{"formula": "Ba2Ni2ClF7", "sg": "P21/m", "case": "(001) surface, ending in Cl over Ba, from the bulk band edges", "xc": "hybrid DFT (HSE06)", "E_vac − E_CBM [eV]": 1.40}